{"compound": "NbLaBa₂O₆", "space_group": "R-3, rhombohedral", "method": "r2SCAN", "electric field gradient Vzz at Ba [×10²¹ V/m²]": 5.96, "(Vxx − Vyy)/Vzz at the Ba site": 0.00, "Ba NQCC (absolute value) [MHz]": 34.0, "highest-frequency Ba NQR line [MHz]": 17.0, "electric field gradient Vzz at La [×10²¹ V/m²]": 7.27, "(Vxx − Vyy)/Vzz at the La site": 0.00}
{"compound": "Ga₃NiSr₂", "space_group": "Pmm2, orthorhombic", "method": "r2SCAN", "Sr-4d N(EF) per eV per Sr atom": 0.51, "Ni-3d N(EF) per eV per Ni atom": 0.73, "Ga-4s N(EF) per eV per Ga atom": 0.045, "Ga-4p N(EF) per eV per Ga atom": 0.71}
{"compound": "Ag₃Y₂Ca", "space_group": "P-3m1, trigonal", "method": "r2SCAN", "average Ca Bader charge [e]": 1.33, "average Y Bader charge [e]": 1.59, "average Ag Bader charge [e]": -1.50}
{"compound": "AlGa₄Mg₂Sr", "space_group": "R-3m, rhombohedral", "method": "r2SCAN", "average Bader volume of Sr [Å^3]": 21.2, "average Bader volume of Mg [Å^3]": 7.9, "average Bader volume of Ga [Å^3]": 29.8, "average Bader volume of Al [Å^3]": 15.2}
{"compound": "Mn₂AgCs₃Br₉", "space_group": "P-3m1, trigonal", "method": "HSE06", "calculated single-spin-channel band gap [eV]": 4.55}
{"compound": "InBi", "space_group": "Immm", "method": "r2SCAN+rVV10", "reflectance (λ = 450 nm) [%]": 82, "reflectance (λ = 550 nm) [%]": 80, "reflectance (λ = 633 nm) [%]": 78, "reflectance (λ = 650 nm) [%]": 77}
{"compound": "ZnHoAsO", "space_group": "P4/nmm, tetragonal", "method": "HSE06", "remark": "4f levels left out", "calculated band gap [eV]": 1.8}
{"compound": "SnZrCl₆", "space_group": "R-3, rhombohedral", "method": "r2SCAN+rVV10", "effective mass of electrons in the (001) plane [m0]": 0.97, "effective mass of electrons along the crystallographic c axis [m0]": 0.65}
{"compound": "Cu₄Mg₂Sr", "space_group": "I4/mcm, tetragonal", "method": "r2SCAN", "plasma frequency ωp [eV]": 5.06, "RMS Fermi velocity [×10⁵ m/s]": 6.26, "electrical resistivity times electron MFP [×10⁻¹⁶ Ω m²]": 12.7, "lowest free-carrier plasma energy [eV]": 4.63, "Drude plasma energy (maximum over directions) [eV]": 5.81, "resistivity–mean free path product along the best axis [×10⁻¹⁶ Ω m²]": 9.62}
{"compound": "HoDy₂Rb₃O₆", "space_group": "C2/m, monoclinic", "method": "r2SCAN", "me* (DOS) [m0]": 1.3, "300 K effective density of conduction-band states NC [per cm³]": 3.7e+19, "energy difference between the first and second conduction bands [eV]": 0.90, "mh* [m0]": 2.3, "hole DOS mass mdh [m0]": 6.7, "hole effective density of states (Nv) at 300 K [per cm³]": 4.3e+20}
{"compound": "GaCd₂Pd", "space_group": "P6₃/mmc, hexagonal", "method": "r2SCAN", "unscreened Drude plasma frequency ħω_p [eV]": 6.39, "minimum unscreened plasma energy over polarizations [eV]": 3.93, "energy of the lowest plasmon mode [eV]": 11.56, "plasmonic FOM (−Re ε/Im ε) at 633 nm": 0.14, "solar absorptance αs (opaque) [%]": 34, "T_lum (film thickness 10 nm) [%]": 17}
{"compound": "Pd₃SbP", "space_group": "P2₁/c, monoclinic", "system": "121Sb Mössbauer spectroscopy", "method": "r2SCAN", "Sb Mössbauer shift δ (w.r.t. InSb) [mm/s]": -0.93, "quadrupole coupling eQV_zz at the Sb site [mm/s]": 2.75, "electric field gradient Vzz at Sb [×10²¹ V/m²]": -6.27, "(Vxx − Vyy)/Vzz at the Sb site": 0.43}
{"compound": "Sc2CoPt", "space_group": "P4/mmm", "method": "r2SCAN", "magnitude of the Sc spin magnetic moment with spin-orbit coupling [μB]": 0.18, "magnitude of the Co spin magnetic moment with spin-orbit coupling [μB]": 1.41, "spin contribution to the total magnetic moment with SOC [μB per formula unit]": 0.64}
{"compound": "Ba3Mg2Ag4Zn2", "space_group": "P-3m1", "method": "r2SCAN", "unscreened Drude plasma frequency ħω_p [eV]": 3.82, "minimum unscreened plasma energy over polarizations [eV]": 3.04, "energy of the lowest plasmon mode [eV]": 7.75, "plasmonic FOM (−Re ε/Im ε) at 633 nm": 0.98, "solar absorptance αs (opaque) [%]": 30, "T_lum (film thickness 10 nm) [%]": 37}
{"compound": "TcKCsF₆", "space_group": "P-31c, trigonal", "method": "r2SCAN", "me* (DOS) [m0]": 28, "300 K effective density of conduction-band states NC [per cm³]": 3.6e+21, "gap to the next-higher conduction band in the same spin channel [eV]": 0.00, "exchange splitting between the conduction band minima of the two spin channels [eV]": 1.38, "hole DOS mass mdh [m0]": 32, "hole effective density of states (Nv) at 300 K [per cm³]": 4.5e+21}
{"compound": "LiTl3U3S8", "space_group": "R-3m", "method": "r2SCAN+rVV10", "in-plane (ab) hole effective mass [m0]": 3.6}